AgBiF4 [I4_1/amd], (110) surface plane, terminated by 2 F, with AgBi beneath / DFT (r2SCAN) / outward displacement of the outermost F atoms relative to the slab centre: -0.18 Å
Sr4MgZn [P4/mmm], (101) surface, ending in Sr over Sr and MgZn / DFT (r2SCAN) / outward displacement of the outermost Sr atoms relative to the slab centre: 0.31 Å
Ta3B4 [Immm], (001) surface plane, Ta-terminated, with B beneath / DFT (r2SCAN) / outward displacement of the outermost Ta atoms relative to the slab centre: -0.05 Å
PbSe2 [I4/mcm], (110) surface plane, terminated by half a plane of Pb, with Se beneath / r²SCAN+rVV10 / outward displacement of the outermost Pb atoms relative to the slab centre: -0.39 Å
ZrCoIrIn [F-43m], (100) surface plane, terminated by half a plane of CoIr, with ZrIn beneath / DFT (r2SCAN) / outward displacement of the outermost Co atoms relative to the slab centre: -0.33 Å / outward displacement of the outermost Ir atoms relative to the slab centre: -0.30 Å
La3AgSnS7 [P6_3], (10-10) surface plane, S-terminated, with S and La beneath / DFT (r2SCAN) / outward displacement of the outermost S atoms relative to the slab centre: -0.05 Å
TiP2S6 [Fdd2], (110) surface plane, P-terminated, with half a plane of S, 3 S and P beneath / DFT (r2SCAN) / outward displacement of the outermost P atoms relative to the slab centre: 0.42 Å
MnGa3 [P42/mnm], (001) surface, ending in half a plane of Ga over half a plane of Ga and MnGa / DFT (r2SCAN) / outward displacement of the outermost Ga atoms relative to the slab centre: -0.88 Å
Pb [Fm-3m], (100) surface, ending in Pb over Pb / DFT (r2SCAN) / outward displacement of the outermost Pb atoms relative to the slab centre: -0.11 Å
NbVP [Pnma], (001) surface plane, Nb-terminated, with P beneath / DFT (r2SCAN) / outward displacement of the outermost Nb atoms relative to the slab centre: -0.23 Å
D022-TiGa3, (112) surface plane, TiGa3-terminated, with TiGa3 beneath / DFT (r2SCAN) / outward displacement of the outermost Ti atoms relative to the slab centre: -0.12 Å
pyrite-type RhSe2, (111) surface plane, terminated by 3 Se, with Se beneath / DFT (r2SCAN) / outward displacement of the outermost Se atoms relative to the slab centre: -0.24 Å
Ba3ZnO4 [R-3c], (0001) surface plane, terminated by half a plane of O, with Ba3ZnO3 beneath / DFT (r2SCAN) / outward displacement of the outermost O atoms relative to the slab centre: -1.69 Å
InGeS3 [C2/m], (20-1) surface plane, S-terminated, with InS beneath / r²SCAN+rVV10 / outward displacement of the outermost S atoms relative to the slab centre: -0.12 Å
Yb2GeSe4 [P2_1/m], (100) surface plane, terminated by Ge (out of YbGe), with 2 Se, Yb (out of YbGe) and Yb beneath / r²SCAN+rVV10 / outward displacement of the outermost Ge atoms relative to the slab centre: 0.03 Å
Ti3Sn [Pm-3m], (110) surface plane, terminated by half a plane of Ti, with TiSn beneath / DFT (r2SCAN) / outward displacement of the outermost Ti atoms relative to the slab centre: -0.30 Å